[DFT-r2SCAN] trigonal B3Sb2As (space group P3m1): lattice constant a = 3.615 Å, lattice constant c = 8.854 Å
[BLYP] trigonal PdAuIn2 (space group P-3m1), (10-10) facet, 10.9-Å-thick slab: work function = 3.47 eV
[DFT-r2SCAN] Zr3AlC2 MAX phase, point defect Ga_Al, 1/6 substitution: substitution energy = -0.31 eV
[DFT-r2SCAN] SnSiO4 (space group F-43m) (remark: doubtful): hole mass (harmonic mean over directions) = 2.579 m_e
[HSE12s] LaRhGa, (10-10)-oriented film, approximately 12 Å thick, indexed in the ordered unit cell, with Y on the outermost La sites: density of states within about 0.2 eV of the Fermi level = 0.599 states/eV per atom
[HISS] tetragonal Rb2AgBiCl6 (space group I4/m), (100) facet, 11.0-Å-thick slab: calculated band gap = 3.53 eV
[DFT-r2SCAN] tetragonal RuCoCu2 (space group P4/mmm), (110) facet, 5.3-Å-thick slab (remark: doubtful: the cell isn't fully relaxed): density of states within about 0.2 eV of the Fermi level = 0.729 states/eV per atom, spin polarisation near the Fermi level = -48.27 %, largest spin moment on one atom = 2.061 μB
[DFT-r2SCAN] tetragonal ordered IrGa0.2Al0.8 (space group P4/mmm), point defect V_Ir^{×} (site 2 of 3), 40-atom host supercell: density of states within about 0.4 eV of the Fermi level = 0.215 states/eV per atom
[DFT-PBEsol] trigonal ordered Cd0.25Zn0.75S0.75Te0.25 (space group P3m1), point defect Al_Cd (next to 1 S and 3 Te), 1/6 substitution: substitution energy = 0.25 eV
[DFT (LDA)] tetragonal AuCu2GaTe4 (space group I-42m), point defect Si_Ga, 1/4 substitution: density of states within about 0.4 eV of the Fermi level = 0.513 states/eV per atom
[BEEF-vdW] SrIrRh2Ga4 (space group R-3m): density of states within about 0.4 eV of the Fermi level = 0.400 states/eV per atom
[DFT-PBEsol] tetragonal VZnGa2 (space group I-4m2), (100) facet, 9.1-Å-thick slab: work function = 4.43 eV
[DFT-HSE06] K2Cu3Ge5O14 (space group P-1) (remark: doubtful: it includes the strain energy of another functional's geometry): formation energy = -1.53 eV/atom
[r2SCAN+SOC] LaRhGa3 (space group I4mm), (100) surface, 6.4 Å film: density of states within about 0.2 eV of the Fermi level = 0.665 states/eV per atom
[WC] monoclinic La4CoPd (space group P2/m): density of states within about 0.4 eV of the Fermi level = 1.087 states/eV per atom
[HSE12s] orthorhombic HCdOF (space group Pmn21), (100) facet, 12.1-Å-thick slab: electron affinity = 3.45 eV
[r2SCAN+SOC] orthorhombic Rb2PdF3Cl (space group Amm2), (110) facet, 5.3-Å-thick slab: ionization potential = 4.96 eV
[DFT-HSE06] CaMnCl6, point defect Mn_Cl^{×} in a sheet, 32-atom host supercell (remark: doubtful: a label or description may not fit the structure that was computed): ionization potential = 7.81 eV
[DFT-PBEsol] tetragonal Ba2CaPd3Bi4 (space group P-4m2): density of states within about 0.4 eV of the Fermi level = 0.461 states/eV per atom
[DFT-HSE06] monoclinic KNO2 (space group P21/c), (010) facet, 14.3-Å-thick slab: electron affinity = 1.95 eV
[DFT-r2SCAN] tetragonal Mn5ZnGa4 (space group P4/mmm): spin polarisation near the Fermi level = -32.44 %, largest spin moment on one atom = 3.346 μB
[SOGGA] orthorhombic CaPdSn2 (space group Cmcm) (remark: doubtful: it includes the strain energy of another functional's geometry): formation energy = -0.74 eV/atom
[GAM] ZrTaRu, (110)-oriented film, ≈11 Å thick, Ru → Rh substitution at the outermost Ru sites: work function = 3.90 eV
[DFT-HSE06] tetragonal Cs2AgAuCl2Br4 (space group I4/mmm), (100) facet, 11.3-Å-thick slab: mean distance to the nearest neighbour = 2.676 Å, distance between the film's outermost nuclei = 11.30 Å, shortest distance between two atoms = 2.349 Å